Relaxed structures from a DFT study of Ti substituting for Ru at the coincidence interface of RuAl(110) with Ta-terminated WC-type TaN(0001)

They can include metastable forms and reference structures, such as a clean host or a free molecule. Learned potentials proposed many of the starting structures, and made any amorphous part.

A slab (Al72N60Ru71Ta80Ti), relaxed in r2SCAN with the first 64 atoms held:
284
Lattice="5.9655 8.4365 0 -11.931 8.4365 0 0 0 34.61" pbc="T T F"
N -7.121 5.087 13.635
N -4.138 9.305 13.635
N 0.288 2.91 13.717
N -2.124 4.574 13.695
N 0.577 5.854 13.723
N -4.454 6.329 13.667
N -9.497 6.762 13.686
N 3.271 7.128 13.717
N -1.829 7.568 13.686
N -6.803 8.029 13.68
N 0.858 8.792 13.695
N -9.223 9.69 13.701
N 3.56 10.072 13.723
N -1.472 10.547 13.667
N -6.514 10.981 13.686
N 1.154 11.786 13.686
N -3.82 12.247 13.68
N -8.938 12.615 13.714
N -6.24 13.908 13.701
N -5.955 16.833 13.714
Ta -5.48 4.962 15.148
Ta -7.744 6.663 15.117
Ta -5.074 7.925 15.134
Ta -2.498 9.18 15.148
Ta -4.761 10.881 15.117
Ta -2.091 12.143 15.134
Ta -0.699 1.495 15.214
Ta -3.192 3.158 15.166
Ta -0.463 4.375 15.161
Ta 2.284 5.713 15.214
Ta -2.798 6.119 15.161
Ta -0.21 7.376 15.166
Ta -10.173 8.265 15.16
Ta 2.52 8.593 15.161
Ta -7.499 9.578 15.185
Ta 0.185 10.337 15.161
Ta -9.926 11.238 15.174
Ta -7.19 12.484 15.16
Ta -4.517 13.796 15.185
Ta -6.944 15.456 15.174
Ru -2.602 7.623 17.318
Ru 0.381 11.841 17.318
Ru 0.407 3.446 17.375
Ru -8.766 7.546 17.354
Ru -5.931 7.513 17.41
Ru 3.39 7.664 17.375
Ru -2.948 11.731 17.41
Ru -5.783 11.764 17.354
Ru -8.652 11.877 17.371
Ru -5.669 16.095 17.371
Ru -2.416 3.528 17.461
Ru 0.566 7.746 17.461
Al -7.264 5.331 17.554
Al -4.137 5.532 17.618
Al -1.043 5.674 17.604
Al -4.282 9.549 17.554
Al -10.13 9.738 17.606
Al -1.155 9.75 17.618
Al 1.939 9.892 17.604
Al -7.148 13.956 17.606
Al -1.139 1.342 17.839
Al 1.844 5.56 17.839
Al -7.227 9.692 17.823
Al -4.244 13.91 17.823
Ta -0.691 1.522 6.522
Ta -3.074 3.207 6.514
Ta -0.391 4.473 6.52
Ta -5.459 4.899 6.502
Ta 2.292 5.741 6.522
Ta -2.775 6.161 6.507
Ta -7.848 6.593 6.503
Ta -0.091 7.425 6.514
Ta -5.162 7.855 6.5
Ta -10.237 8.279 6.515
Ta 2.591 8.691 6.52
Ta -2.476 9.117 6.502
Ta -7.552 9.546 6.509
Ta 0.208 10.379 6.508
Ta -4.865 10.811 6.503
Ta -9.939 11.228 6.52
Ta -2.179 12.074 6.5
Ta -7.254 12.497 6.515
Ta -4.569 13.764 6.509
Ta -6.956 15.446 6.521
N 0.303 2.928 7.991
N -2.081 4.614 7.983
N 0.602 5.879 7.989
N -4.464 6.308 7.97
N 3.286 7.146 7.991
N -1.781 7.57 7.975
N -6.851 8.002 7.971
N 0.902 8.832 7.983
N -4.166 9.265 7.968
N -9.24 9.685 7.984
N 3.585 10.097 7.989
N -1.481 10.527 7.97
N -6.555 10.953 7.977
N 1.202 11.788 7.976
N -3.868 12.22 7.971
N -8.943 12.634 7.989
N -1.183 13.483 7.968
N -6.258 13.903 7.984
N -3.572 15.171 7.977
N -5.961 16.852 7.989
Ta -0.691 1.524 9.401
Ta -3.075 3.209 9.39
Ta -0.392 4.474 9.397
Ta -5.456 4.905 9.374
Ta 2.292 5.742 9.401
Ta -2.774 6.166 9.381
Ta -7.841 6.6 9.374
Ta -0.092 7.428 9.39
Ta -5.157 7.863 9.372
Ta -10.232 8.282 9.391
Ta 2.591 8.692 9.397
Ta -2.473 9.124 9.374
Ta -7.545 9.551 9.384
Ta 0.209 10.384 9.381
Ta -4.859 10.818 9.374
Ta -9.936 11.23 9.397
Ta -2.174 12.081 9.372
Ta -7.249 12.5 9.391
Ta -4.562 13.769 9.384
Ta -6.953 15.448 9.397
N 0.299 2.922 10.847
N -2.086 4.61 10.835
N -7.142 5.055 10.811
N 0.6 5.873 10.844
N -4.462 6.313 10.817
N 3.282 7.14 10.847
N -1.784 7.57 10.825
N -6.844 8.014 10.819
N 0.896 8.828 10.835
N -4.16 9.273 10.811
N -9.232 9.688 10.838
N 3.583 10.091 10.844
N -1.479 10.532 10.817
N -6.551 10.957 10.828
N 1.199 11.788 10.825
N -3.861 12.232 10.819
N -8.943 12.635 10.845
N -6.249 13.906 10.838
N -3.568 15.175 10.828
N -5.96 16.853 10.845
Ta -7.831 6.614 12.25
Ta -4.848 10.832 12.25
Ta -0.7 1.511 12.303
Ta -3.09 3.194 12.278
Ta -0.406 4.463 12.286
Ta -5.453 4.913 12.256
Ta 2.282 5.729 12.303
Ta -2.781 6.158 12.267
Ta -0.107 7.413 12.278
Ta -5.145 7.876 12.25
Ta -10.227 8.287 12.277
Ta 2.577 8.681 12.286
Ta -2.47 9.131 12.256
Ta -7.533 9.563 12.28
Ta 0.201 10.377 12.267
Ta -9.938 11.224 12.286
Ta -2.163 12.094 12.25
Ta -7.244 12.505 12.277
Ta -4.55 13.781 12.28
Ta -6.955 15.442 12.286
Al -4.138 3.452 19.609
Ru -5.679 5.509 19.603
Ru -2.642 5.546 19.637
Al -4.175 7.598 19.601
Al -1.154 7.67 19.61
Ru -2.694 9.729 19.603
Ru 0.341 9.766 19.639
Al -1.193 11.816 19.602
Ru 0.364 1.3 19.729
Al -1.113 3.431 19.716
Al 1.822 3.443 19.684
Ru 3.347 5.521 19.729
Ru 0.318 5.557 19.7
Al -10.141 7.584 19.677
Al -7.217 7.598 19.703
Al 1.869 7.648 19.716
Al 4.802 7.659 19.684
Ru -8.699 9.728 19.71
Ru -5.664 9.686 19.666
Ru 3.297 9.771 19.7
Al -7.164 11.805 19.677
Al -4.232 11.818 19.701
Ru -5.716 13.946 19.716
Ru -2.68 13.902 19.664
Al -4.175 5.523 21.742
Ru -2.664 7.626 21.739
Al -4.135 9.724 21.749
Al -1.183 9.741 21.746
Ru 0.314 11.845 21.74
Al -1.187 1.314 21.79
Ru -2.677 3.426 21.77
Ru 0.329 3.422 21.805
Al -7.14 5.507 21.771
Al -1.174 5.528 21.797
Al 1.816 5.531 21.811
Ru -8.651 7.601 21.802
Ru -5.657 7.619 21.765
Ru 0.312 7.644 21.771
Ru 3.306 7.64 21.805
Al -7.169 9.72 21.791
Al 1.798 9.747 21.803
Ru -8.635 11.85 21.807
Ru -5.669 11.824 21.795
Ru -2.669 11.836 21.763
Al -4.176 13.937 21.8
Ru -5.65 16.061 21.801
Al -10.116 9.735 21.85
Al -7.141 13.952 21.861
Ru -5.614 9.73 23.841
Ru 0.268 1.303 23.874
Al -4.171 3.414 23.872
Al -1.18 3.428 23.891
Al 1.815 3.401 23.931
Ru -5.665 5.516 23.886
Ru -2.68 5.52 23.872
Ru 0.328 5.529 23.909
Ru 3.284 5.513 23.936
Al -10.119 7.628 23.931
Al -7.15 7.63 23.907
Al -4.157 7.617 23.866
Al -1.183 7.624 23.871
Al 1.804 7.638 23.899
Al 4.786 7.616 23.918
Ru -8.631 9.73 23.933
Ru -2.662 9.732 23.888
Ru 0.302 9.739 23.903
Ru 3.293 9.748 23.912
Al -7.158 11.841 23.928
Al -4.154 11.848 23.892
Al -1.176 11.845 23.873
Ru -5.644 13.95 23.934
Ru -2.663 13.955 23.902
Al -6.997 9.739 25.849
Al -10.267 9.735 25.864
Al -1.178 1.298 26.024
Ru -2.669 3.413 25.979
Ru 0.306 3.43 26.01
Al -7.151 5.52 26.022
Al -4.153 5.512 25.967
Al -1.192 5.528 25.973
Al 1.802 5.522 26.047
Ru -5.646 7.609 25.993
Ru -2.679 7.63 25.97
Ru 0.302 7.637 25.986
Ru 3.291 7.629 25.998
Al -4.164 9.741 25.997
Al -1.192 9.743 26.016
Al 1.811 9.735 26.02
Ru -2.666 11.846 25.98
Ru 0.316 11.844 25.978
Ru -5.65 11.86 26.002
Al -7.162 13.946 26.041
Al -4.133 13.966 26.032
Ru -5.651 16.049 26.013
Ru -8.62 7.781 26.21
Ru -8.645 11.694 26.216
Ti -8.627 9.735 27.96
Ru 0.462 1.308 28.102
Al -4.117 3.351 28.066
Al -1.181 3.392 28.083
Ru -5.565 5.435 28.092
Ru -2.674 5.518 28.075
Ru 3.291 5.547 28.136
Ru 0.219 5.599 28.108
Al -4.163 7.641 28.073
Al 1.796 7.634 28.086
Al 4.804 7.636 28.099
Al -1.233 7.684 28.064
Ru -5.798 9.725 28.085
Ru 0.308 9.737 28.098
Ru 3.323 9.718 28.121
Ru -2.707 9.755 28.107
Al -4.176 11.836 28.086
Al -1.177 11.837 28.076
Ru -2.662 13.923 28.125
Ru -5.646 13.954 28.133
Al 1.656 3.588 28.166
Al -6.993 7.446 28.156
Al -10.225 7.505 28.156
Al -7.036 11.971 28.155
